formula  case  functional  remark  result
isolated neutral Ne–V diatomic system  screened-to-unscreened ratio of the internuclear potential, for the lowest state found  scalar-relativistic r2SCAN  not checked against measurements  screening function at r = 0.4 Å 0.121; screening function at r = 0.45 Å 0.0969; screening function at r = 0.5 Å 0.0773; screening function at r = 0.6 Å 0.0505
monoclinic gallium sesquioxide  chromium substituting for gallium, charge 0, spin 3/2, on the Ga site with 6 O at a mean 2.00 Å, about Cs symmetry, nucleus: Ga with 6 O at 1.94 to 2.09 Å, 3.04 Å from the atom with the most spin, mean of 2 alike  r2SCAN on HSE06 geometries  -  ⁶⁹Ga quadrupole coupling constant 10.7 MHz; integrated spin magnetization in the atom's Voronoi volume 0.005 electrons
wurtzite-structure AlN with 6.25% cation-site occupancy by silicon and 2.08% charge-compensating metal-site vacancies  (0001) film, +1% biaxial strain, one Al₄₄Si₃N₄₈ SQS  DFT-PBEsol  the same calculation in r2SCAN+rVV10 missed its lab check  electromechanical coupling coefficient k_t² 10.2 %
antiparallel bilayer of ZrS2 on H-MoTe2 in AbA CbA stacking  stacking listed bottom to top, anions in uppercase, layers strained to a common in-plane lattice constant  DFT (LDA)  not checked against measurements; rough, as the gap is nearly or fully closed  valence-band maximum (VBM) vs. vacuum above the slab -5.727 eV; conduction band minimum relative to the top vacuum level -5.708 eV